## Y2MgRhO6 (space group P21/c)
r2SCAN shifted to the HSE06 gap results
refractive index at 589 nm for light polarized along c: 0.52
refractive index at 589 nm for light polarized along b: 0.98
refractive index at 589 nm normal to the bc plane: 2.81